Q: What does r2SCAN give for tetragonal zinc indium tin phosphide (ZnIn$_{2}$SnP$_{4}$) in P$\bar{4}$2m?
A: The net moment is 0.00 μB/atom.

Q: What does vdW-DF-cx give for rhombohedral silicon telluride in R$\bar{3}$m?
A: The net moment is 0.00 μB/atom.

Task: estimate the r2SCAN result for hexagonal lithium carbide (LiC$_{6}$) in P6$_{3}$/mmc.
Answer: density 2.22 g/cm³, energy above competing phases 5 meV/atom, cohesive energy 6.78 eV/atom and states at Fermi level 0.16 per eV per atom

Task: estimate the HSE06 result for orthorhombic calcium rhodium oxide (CaRh$_{2}$O$_{4}$) in Pnma.
Answer: lattice thermal conductivity along a at 300 K by the Boltzmann equation in HSE06 10.34 W/(m K), lattice thermal conductivity along b at 300 K by the Boltzmann equation in HSE06 40.26 W/(m K), lattice thermal conductivity along c at 300 K by the Boltzmann equation in HSE06 13.79 W/(m K), free path beyond which half of the heat is carried at 300 K by the Boltzmann equation in HSE06 52.3 nm, mean lattice thermal conductivity with one isotope of each element at 300 K by the Boltzmann equation in HSE06 21.74 W/(m K) and share of the heat-carrying phonons' scattering that is by four-phonon collisions at 300 K by the Boltzmann equation in HSE06 10.5 %

Q: What does r2SCAN give for tetragonal manganese platinum oxide (MnPtO$_{4}$) in I4$_{1}$md?
A: The volume is 10.1 Å³/atom.

Q: What does r2SCAN with independent particles and HSE06's gap, at 589 nm give for Mo2O5Cl2 in Cmc21?
A: The birefringence at 589 nm, if that lies below the direct gap is 0.420 and the refractive index at 589 nm, if that lies below the direct gap is 2.33.

Task: estimate the DD-r2SCANH with spin-orbit coupling result for monoclinic TiO(SeO$_{3}$) in Pc.
Answer: excess of the least direct gap over the band gap by DD-r2SCANH 0.08 eV

Task: estimate the r2SCAN result for Cu7Ge in Pmn21.
Answer: computed band gap 0.00 eV